Simulation summary

crystal	symmetry	theory	remark	enthalpy of formation [eV per atom]
VB3	C2/m	revTPSS	doubtful: it includes the strain energy of another functional's geometry	-0.6
Na₂Li₃SbO₅	Cm, No. 8	RPA@r²SCAN	-	-1.9